DFT results

formula & symmetry & system & functional & remark & result \\
\hline
ordered RbMg$_{0.5}$Zn$_{0.5}$F$_3$ & No. 123 & +1.5% biaxial strain in the (001) plane, other dimensions held & PET-OMAD-S (machine-learned potential) & - & E$_{strained}$ − E$_{unstrained}$ 3.144 meV/atom; mean in-plane stress (negative in compression) 2.365 GPa \\
fluorite-type nickel disilicide & - & +1.5% biaxial strain in the (111) plane & CHGNet 0.3.0 (machine-learned potential) & - & E$_{strained}$ − E$_{unstrained}$ -2.741 meV/atom; mean in-plane stress (negative in compression) 0.170 GPa \\
W$_6$Cr$_7$ & No. 166 & -0.75% biaxial strain in the (0001) plane & DFT (PBE) & - & E$_{strained}$ − E$_{unstrained}$ 2.657 meV/atom; mean in-plane stress (negative in compression) -3.898 GPa \\
Co7Ni & Pmm2 & -1.5% biaxial strain in the (001) plane & MEAM (force field) & - & E$_{strained}$ − E$_{unstrained}$ 5.587 meV/atom; mean in-plane stress (negative in compression) -5.517 GPa \\
ordered Mg$_{0.5}$Zn$_{0.5}$O & No. 26 & +1% uniaxial strain along [100] & PET-OMat-S+D3(BJ) (machine-learned potential) & - & E$_{strained}$ − E$_{unstrained}$ 0.420 meV/atom; tension-positive uniaxial stress 1.119 GPa \\
ordered Si$_{0.5}$Ge$_{0.5}$ & No. 166 & -1% uniaxial strain along [11-20] & PET-OMat-S (machine-learned potential) & - & E$_{strained}$ − E$_{unstrained}$ 0.983 meV/atom; tension-positive uniaxial stress -1.395 GPa \\
InAlPAs & P3m1 & +4.5% uniaxial strain along [11-20], other dimensions held & DFT (PBE) & - & E$_{strained}$ − E$_{unstrained}$ 15.88 meV/atom; tension-positive uniaxial stress 4.391 GPa \\
CoNi$_3$B$_2$ & No. 5 & -2.4% biaxial strain in the (100) plane & MACE-MPA-0 (machine-learned potential) & - & E$_{strained}$ − E$_{unstrained}$ 11.88 meV/atom; mean in-plane stress (negative in compression) -9.053 GPa \\
IrNi$_3$Si$_4$ & No. 6 & +1% biaxial strain in the (100) plane & MACE-MPA-0 (machine-learned potential) & - & E$_{strained}$ − E$_{unstrained}$ 1.852 meV/atom; mean in-plane stress (negative in compression) 2.291 GPa \\
ordered CdS$_{0.75}$Te$_{0.25}$ & No. 38 & +2% biaxial strain in the (010) plane & Stillinger-Weber (force field) & - & E$_{strained}$ − E$_{unstrained}$ 7.475 meV/atom; mean in-plane stress (negative in compression) 2.174 GPa \\
ordered SrHf$_{0.5}$Ti$_{0.5}$O$_3$ & No. 38 & -2.4% biaxial strain in the (010) plane & DFT (PBEsol) & doubtful & E$_{strained}$ − E$_{unstrained}$ 16.25 meV/atom \\
CsCl-type CsAu & Pm-3m & +2% uniaxial strain along [110], other dimensions held & DFT (PBE) & - & E$_{strained}$ − E$_{unstrained}$ 0.907 meV/atom; tension-positive uniaxial stress 0.338 GPa \\
beta-quartz silicon(IV) oxide & - & +1.5% biaxial strain in the (11-20) plane & BKS (force field) & - & E$_{strained}$ − E$_{unstrained}$ 4.547 meV/atom; mean in-plane stress (negative in compression) 3.541 GPa \\
ordered In$_{0.5}$Ga$_{0.5}$AlO$_3$ & No. 8 & +1% uniaxial strain along [001] & PET-OMat-S (machine-learned potential) & doubtful: it relaxed to a cell whose proportions differ from the given one's by over 8% & E$_{strained}$ − E$_{unstrained}$ 0.498 meV/atom; tension-positive uniaxial stress 1.379 GPa \\
potassium hexafluorotitanate(IV) & No. 164 & +4.5% shear strain between [11-20] and [1-100] & DFT (PBE) & - & E$_{strained}$ − E$_{unstrained}$ 1.611 meV/atom; shearing stress 0.740 GPa \\
HfTiO4 & Pmn21 & +1.5% biaxial strain in the (001) plane & DFT (PBE) & - & E$_{strained}$ − E$_{unstrained}$ 2.546 meV/atom; mean in-plane stress (negative in compression) 1.449 GPa \\